DFT results

Task: estimate the revPBE0 result for Cd on the Hg site in rhombohedral HgCrF₆ (R3̄) (1 in 4).
Answer: calculated electronic gap between occupied and empty levels 3.628 eV, total spin magnetic moment of the cell 8 Bohr magnetons and largest local spin magnetic moment μ_spin 1.939 Bohr magnetons

Task: estimate the HSE06 result for Cr on the Si site in pyrite-type SiN₂ (1 in 16).
Answer: calculated maximum gap around the Fermi energy 1.419 eV, calculated electronic gap between occupied and empty levels 1.419 eV, total spin magnetic moment of the cell 2 Bohr magnetons and largest local spin magnetic moment μ_spin 1.903 Bohr magnetons

Task: estimate the HSE06 result for the (110) face of cubic InNiSb (F4̄3m) (10.9 Å film) (remark: doubtful: it includes the strain energy of another functional's geometry).
Answer: surface energy γ 0.67 J m⁻²

Task: estimate the MS1 result for the (100) surface of AgPb2ClBr4 (C2/m) (5.9 Å film).
Answer: conduction band minimum below the vacuum level 3.51 eV

Q: What does MS-B86bl give for a neutral Mg vacancy in orthorhombic Ca₃MgO₄ (Pmmm) (32-atom cell) (remark: doubtful: the moment doesn't fit the electron count, so bands are partly filled on this k-mesh)?
A: The calculated maximum gap around the Fermi energy is 4.327 eV and the calculated electronic gap between occupied and empty levels is 0.000 eV.

Q: What does r2SCAN+D3(BJ) give for orthorhombic Nb₁₀Se₃O (Amm2)?
A: The ΔHf is -0.62 eV/atom.

Task: estimate the HSE06 result for the (110) surface of IrPtSi (F-43m) (6.0 Å film) (remark: doubtful).
Answer: electronic density of states near the Fermi level (within about 0.2 eV) 0.428 states/eV per atom

Task: estimate the HSE06 result for the (10-10) surface of Sc3FeGa3Sn2 (P-62m) (6.0 Å film).
Answer: calculated electronic band gap 0.00 eV

Task: estimate the r2SCAN result for the (100) face of tetragonal LaRhPdP₂ (P4/nmm) (6.3 Å film).
Answer: average nearest-neighbor distance 2.506 Å, film thickness (nucleus to nucleus) 4.588 Å and minimum interatomic distance 2.277 Å

Task: estimate the AM05 result for monoclinic SrAu₈Ag₃ (Cm).
Answer: electronic density of states near the Fermi level (within about 0.4 eV) 0.277 states/eV per atom

Task: estimate the r2SCAN result for Li substituting for Pd (4-fold site) in Ba2YPd3Sb4 (C222) (1 in 9).
Answer: lattice parameter a 6.768 Å, unit-cell parameter b 6.752 Å, unit-cell parameter c 11.84 Å, average bond length at the dopant site (4 nearest neighbors) 3.002 Å and relative variation of the volume per atom 1.402 %

Q: What does r2SCAN give for the (010) face of orthorhombic Sc₃GaAlN₅ (Imm2) (8.8 Å film)?
A: The calculated electronic band gap is 1.24 eV.